Calculated properties

crystal & system & method & remark & result \\
\hline
amorphous Ti$_{42}$C$_{17}$N$_{41}$ with one added Be atom & initial guess: largest voids, structure relaxed, mean across sites & r2SCAN & a learned potential made the glass & μ(Be) at the equilibrium site 0.0 μB; shortest interatomic distance from Be after relaxation 1.66 Å \\
amorphous Ta$_{36}$Si$_{14}$N$_{50}$ with one added Be atom & initial guess: largest voids, structure relaxed, mean across sites & r2SCAN & a learned potential made the glass & μ(Be) at the equilibrium site 0.0 μB; shortest interatomic distance from Be after relaxation 1.64 Å \\
Be substituting for Ta in amorphous Ta$_{2}$N & sample mean, one value per site & r2SCAN & a learned potential made the glass & atomic magnetic moment of Be 0.0 μB; shortest Be–X distance (X = any atom) 1.70 Å \\